Calculations on a surface Cu atom (bonded to 9 Cu, and to N of the adsorbate; 0.3 Å above the adsorbate-free surface's top heavy atom; one of 2 alike) beside intact adsorbed Zr(NMe2)4 on pristine copper (111) substrate (coverage 0.67 per nm²) with r²SCAN ΔSCF on r²SCAN+rVV10 geometries (remark: its lab check passed, but had no case like this) yield a Cu 2p3/2 core-level binding energy relative to E_F (calibrated against one experimental peak) of 932.60 eV, a XPS chemical shift of Cu 2p3/2 from the substrate component of -0.21 eV, an initial-state component of the Cu 2p3/2 binding energy shift with respect to the substrate line of -0.10 eV and a relaxation contribution to the Cu 2p3/2 chemical shift with respect to the substrate peak of -0.11 eV.